Calculated properties

r²SCAN gives a (010)-oriented CoCu2Al4 surface (Cm, monoclinic) (film 5.5 angstroms in thickness) a DOS within ~0.2 eV of EF of 0.383 states/eV per atom, a spin polarisation in the vicinity of the Fermi level of -8.05 % and a maximum local spin moment of 1.636 μB.

HSEsol gives LaAgCu (C2/m, monoclinic) a DOS within ~0.2 eV of EF of 0.546 states/eV per atom.

r²SCAN predicts that the (100) surface plane of KP (potassium monophosphide) (P2_12_12_1, orthorhombic) (film 9.0 angstroms in thickness) has an EA of 2.33 eV.

HSE predicts that a (110)-oriented SrTcO3 surface (C2/m, monoclinic) (film 10.4 angstroms in thickness) has a theoretical band gap of 1.67 eV.

LDA gives a substitutional S impurity at the O site (4-fold site) in NaBiZr2O6 (R3, rhombohedral) (1 in every 18 substituted) (remark: doubtful: it includes the strain energy of another functional's geometry) a ΔE_sub of 3.27 eV.

LDA gives a substitutional Tl impurity at the In site in Mg7In2Ga2 (C2/m, monoclinic) (1 in every 6 substituted) (remark: doubtful: it includes the strain energy of another functional's geometry) a ΔE_sub of 0.08 eV.

r²SCAN predicts that TiSi2C3 (Imm2, orthorhombic) has an average volume per atom of 11.2 Å³/atom.

HSE gives BaTiH4 (R-3m, rhombohedral) (remark: doubtful: it includes the strain energy of another functional's geometry) an E_f of -0.23 eV/atom.

r²SCAN predicts that Ba2MgAs2 (Cmc2_1, orthorhombic) has an electron band mass of 0.43 m0.

HSE predicts that Mg3HfTi2N6 (C2/m) has a theoretical direct band gap of 2.438 eV.

HSE gives a (010)-oriented ZrNiB4 surface (Cmmm, orthorhombic) (film 9.1 angstroms in thickness) a vacuum work function of 4.39 eV.

GGA-PBEsol predicts that a (11-20)-oriented Ti2VMoC4 surface (R3m, rhombohedral) (film 7.5 angstroms in thickness) has a vacuum work function of 4.10 eV.

PET-OMat-S (machine-learned potential) predicts that YCu2As2 (P-3m1, trigonal) has an E_f of -0.60 eV/atom.

r²SCAN predicts that the neutral Ti vacancy (next to 12 Ti) in Ti4Zn (I4/mmm, tetragonal) (25-atom simulation cell) has a mean outward NN displacement Δr around the defect of 0.027 angstrom and a largest displacement magnitude among host-lattice atoms of 0.086 angstrom.

HSE gives a (110) slab of OsAl (~11 Å thick, outermost Os replaced by Fe) (remark: doubtful: the cells may be in different spin or electronic states, so their differences needn't come from the stated change) a DOS within ~0.2 eV of EF of 0.395 states/eV per atom and a spin polarisation in the vicinity of the Fermi level of -15.88 %.

HSE predicts that VNi2Zn (Cmmm) has a bulk modulus B of 188 GPa.